Calculated properties

When Rb6Zr3S2F16 [P1] (middle pair) is calculated with DFT (PBEsol), the pair association energy (negative favors association) is -3.297 eV.
We ran EAM (force field) on Co25Pb2 [R-3m] (far pair) and found that its pair association energy (negative favors association) is -0.678 eV.
When Zn2Au10Ga9Sb9 [P31m, #157] (close pair) is calculated with DFT (PBEsol) (remark: doubtful: the reference from which the result counts may be unsound), the pair association energy (negative favors association) is -0.097 eV.
When Ga6Al9As2P10Sb3 [P1, #1] (far pair) is calculated with DFT (PBEsol) (remark: doubtful: the reference from which the result counts may be unsound), the pair association energy (negative favors association) is 0.025 eV.
We ran HSE06 hybrid DFT on In8BiAs9 [P1, #1] (close pair) (remark: doubtful: it includes the strain energy of another functional's geometry) and found that its pair association energy (negative favors association) is -0.009 eV.
When Ba2Pd4SbS7 [Cm, #8] (close pair) is calculated with MACE-MPA-0 (machine-learned potential), the pair association energy (negative favors association) is -0.674 eV.
We ran DFT (PBEsol) on Sr2TaNb4CO8 [Imma] (close pair) (remark: doubtful) and found that its pair association energy (negative favors association) is 1.224 eV.
We ran vdW-DF3-opt1 on Ag4Cu4Ti2SeS7 [C2, #5] (close pair) (remark: doubtful: it includes the strain energy of another functional's geometry) and found that its pair association energy (negative favors association) is -0.005 eV.
When BiSb11Te12 [P-3m1, #164] (middle pair) is calculated with MS-B86bl (remark: doubtful: it includes the strain energy of another functional's geometry), the pair association energy (negative favors association) is -0.001 eV.
When Zn11CdS2Se10 [P1, #1] (close pair) is calculated with r2SCAN meta-GGA (remark: doubtful: the reference from which the result counts may be unsound), the pair association energy (negative favors association) is -0.043 eV.
When ZnAg5Nb2S8 [P1, #1] (close pair) is calculated with DFT (PBEsol), the pair association energy (negative favors association) is 0.114 eV.
We ran r2SCAN meta-GGA on YSc6InSiN7 [P1] (close pair) (remark: doubtful: the reference from which the result counts may be unsound) and found that its pair association energy (negative favors association) is -4.365 eV.